Compound, Space group, Theory, Ratio of absorption cross-section to particle volume for a small sphere suspended in water at wavelengths of 400 to 700 nm [μm²/μm³], Ratio of absorption cross-section to particle volume for a small sphere suspended in water at wavelengths of 700 to 1350 nm [μm²/μm³]
Bi2PtS, R-3m, DFT (r2SCAN), 11, 4.9
GaTh2, I4/mcm, DFT (r2SCAN), 11, 2.8
PdNi3Hf4, Pmm2, DFT (r2SCAN), 16, 5.1
In3Cu2Sr3, C2/m, DFT (r2SCAN), 32, 5.8
Pt3Zr2Mg2, R3m, DFT (r2SCAN), 18, 4.1
Al11RhCa, C2/m, DFT (r2SCAN), 8.2, 2.3
Ir4La2Ge3As, P-4m2, DFT (r2SCAN), 16, 5.8
Y2Cu2Al3, C2/m, DFT (r2SCAN), 17, 5.2